## Ta3Te2Se4 [No. 8]
BEEF-vdW results
density of states within about 0.4 eV of the Fermi level: 0.395 states/eV per atom
energy of mixing from TaTe2 and TaSe2 in the C2/m structure: 1.017 meV/atom

## Y2Sb [I4/mmm], Bi substituting for Sb, 1 in 10
DFT-PBEsol results
density of states within about 0.4 eV of the Fermi level: 1.037 states/eV per atom

## Ta4TiNb4 [Fmmm]
DFT-r2SCAN results
mean distance from Ti to its 8 nearest neighbours: 2.857 Å

## ordered Ta0.5Nb0.5C(001) slab [No. 141], film 11.1 angstroms in thickness
DFT-r2SCAN results
surface energy: 1.61 J/m²

## Hf4TiSSe9 [No. 8]
PET-OMAD-S+D3(BJ) (machine-learned potential) results
lowest optical phonon at the zone centre (negative if imaginary): 49.97 cm⁻¹

## MoVC2(10-10) slab [No. 164], film 5.0 angstroms in thickness
DFT-HSE06 results
work function: 4.43 eV

## IrGeSe, (001) slab, roughly 14 angstroms thick, using the ordered phase's crystallographic axes, outermost selenium atoms replaced by tellurium
DFT-PBEsol results
work function: 4.62 eV

## CsPbInBr6 [No. 149]
DFT-PBEsol results
volume: 41.4 Å³ per atom

## kesterite Cu2ZnGeS4 [No. 82], Cu-site Ta (Ta_{Cu}) (site 1 of 2), substituted fraction x = 1/10
MACE-MPA-0 (machine-learned potential) results
substitution energy: 1.64 eV

## Cs2Ca2PAs [No. 99], neutral Cs vacancy (V_{Cs}) (next to 2 As, 4 Ca, 4 Cs and 4 P), 48-atom simulation cell, with respect to the elemental phases
PET-OMat-S (machine-learned potential) results
formation energy: 0.83 eV

## BaZn2Al(11-20) slab [No. 166], film 8.8 angstroms in thickness
DFT-HSE06 results
density of states within about 0.2 eV of the Fermi level: 0.528 states/eV per atom

## YTaGe [No. 129]
DFT-r2SCAN results
density of states within about 0.2 eV of the Fermi level: 0.930 states/eV per atom